Calculated properties

According to r2SCAN on HSE06 geometries, Al on Hf's site next to N on O's site in monoclinic HfO2 [P21/c] (charge -1, spin 1/2, on the O site with 3 Hf at a mean 2.08 Å, about C1 symmetry, nucleus: N with 1 Al at 1.99 Å and 2 Hf at 2.17 to 2.20 Å, part of the defect and with the most spin) (remark: this charge is never the stable one) has a quadrupole coupling eQVzz/h of ¹⁴N of 6.09 MHz and a net spin on the atom (in its Voronoi cell) of 0.865 electrons.

According to HSE06 ΔSCF on r2SCAN+rVV10 geometries, a surface F atom (bonded to Al of the adsorbate; 1.0 Å below the adsorbate-free surface's top heavy atom) beside reacted AlMe3 (split into C2H6AlF (with F from the slab, on F) and CH3 (on Si)) on dimerized Si(100) (2×1) with a monolayer of F, one on each dimer atom (surface coverage 0.85 nm⁻²) (remark: its lab check passed, but had no case like this; other products may be lower) has a core-level F 1s binding energy (from the vacuum level of the adsorbate-free surface, calibrated to one measured line) of 690.62 eV.